When Bi4Sc2Sr3 (space group C2/m, #12) is calculated with r2SCAN+rVV10, the mean Bader basin volume (Sr) is 22.3 Å³, the mean Bader basin volume (Sc) is 14.7 Å³ and the mean Bader basin volume (Bi) is 55.0 Å³.
When CrAg3S4 (space group Pmn2_1, #31) is calculated with DFT (r2SCAN), the mean Bader basin volume (Ag) is 21.1 Å³, the mean Bader basin volume (Cr) is 10.5 Å³ and the mean Bader basin volume (S) is 25.0 Å³.
When Mn2CrAl (space group Fm-3m) is calculated with DFT (r2SCAN), the mean Bader basin volume (Mn) is 15.1 Å³, the mean Bader basin volume (Cr) is 14.1 Å³ and the mean Bader basin volume (Al) is 13.6 Å³.
When Pd8YBaB2 (space group P6/mmm, #191) is calculated with DFT (r2SCAN), the mean Bader basin volume (Ba) is 23.5 Å³, the mean Bader basin volume (Y) is 15.3 Å³, the mean Bader basin volume (Pd) is 18.3 Å³ and the mean Bader basin volume (B) is 7.2 Å³.
When Ir2Ni4Co3 (space group C2/m, #12) is calculated with DFT (r2SCAN), the mean Bader basin volume (Co) is 10.1 Å³, the mean Bader basin volume (Ni) is 10.4 Å³ and the mean Bader basin volume (Ir) is 16.5 Å³.
When Ce2O2S (space group P-3m1, #164) is calculated with DFT (r2SCAN), the mean Bader basin volume (Ce) is 18.8 Å³, the mean Bader basin volume (O) is 14.7 Å³ and the mean Bader basin volume (S) is 28.2 Å³.
We ran r2SCAN+rVV10 on U2LiRbSe5 (space group I4/mcm, #140) and found that its mean Bader basin volume (Rb) is 26.5 Å³, its mean Bader basin volume (Li) is 3.7 Å³, its mean Bader basin volume (U) is 20.1 Å³ and its mean Bader basin volume (Se) is 32.3 Å³.
We ran DFT (r2SCAN) on Sn3PdBa (space group I4mm, #107) and found that its mean Bader basin volume (Ba) is 27.7 Å³, its mean Bader basin volume (Pd) is 24.4 Å³ and its mean Bader basin volume (Sn) is 28.2 Å³.
We ran r2SCAN+U on usovite-type V2MnCaBa2F14 and found that its mean Bader basin volume (Ba) is 23.7 Å³, its mean Bader basin volume (Ca) is 11.3 Å³, its mean Bader basin volume (Mn) is 9.9 Å³, its mean Bader basin volume (V) is 7.7 Å³ and its mean Bader basin volume (F) is 13.8 Å³.
We ran DFT (r2SCAN) on La3EuO4Cl4 (space group Pmm2) and found that its mean Bader basin volume (La) is 18.9 Å³, its mean Bader basin volume (Eu) is 16.3 Å³, its mean Bader basin volume (O) is 12.7 Å³ and its mean Bader basin volume (Cl) is 26.6 Å³.
When anglesite (PbSO4) (space group Pnma) is calculated with DFT (r2SCAN), the mean Bader basin volume (Pb) is 20.4 Å³, the mean Bader basin volume (S) is 3.4 Å³ and the mean Bader basin volume (O) is 14.0 Å³.
When Na2LiN3H6 (space group P4_2/m, #84) is calculated with DFT (r2SCAN), the mean Bader basin volume (Na) is 9.0 Å³, the mean Bader basin volume (Li) is 3.1 Å³, the mean Bader basin volume (N) is 19.5 Å³ and the mean Bader basin volume (H) is 4.1 Å³.
We ran r2SCAN+U on LaCrO3 (space group Pnma) and found that its mean Bader basin volume (La) is 17.2 Å³, its mean Bader basin volume (Cr) is 7.3 Å³ and its mean Bader basin volume (O) is 11.5 Å³.
When AlIrNiTa (space group F-43m, #216) is calculated with DFT (r2SCAN), the mean Bader basin volume (Ta) is 12.8 Å³, the mean Bader basin volume (Ni) is 13.4 Å³, the mean Bader basin volume (Ir) is 24.9 Å³ and the mean Bader basin volume (Al) is 6.0 Å³.
When Nb2BP (space group P63/mmc) is calculated with DFT (r2SCAN), the mean Bader basin volume (Nb) is 12.7 Å³, the mean Bader basin volume (B) is 12.6 Å³ and the mean Bader basin volume (P) is 18.6 Å³.
We ran r2SCAN+rVV10 on NaTl4In3Br8 (space group R-3m) and found that its mean Bader basin volume (Na) is 10.7 Å³, its mean Bader basin volume (Tl) is 32.9 Å³, its mean Bader basin volume (In) is 30.8 Å³ and its mean Bader basin volume (Br) is 39.7 Å³.